DFT results

Formula & Space group & Case & Functional & Remark & Result \\
\hline
ZrSi3C4 & R3m & - & GFN1-xTB (tight binding) & - & V/N 13 Å^3/atom \\
Cu2InGaO4 & P-3m1 & +2.4% biaxial strain in the (10-10) plane & PBE & doubtful: the gap is so narrow that the bands may be crossed or inverted & calculated minimum direct band gap 0.668 eV \\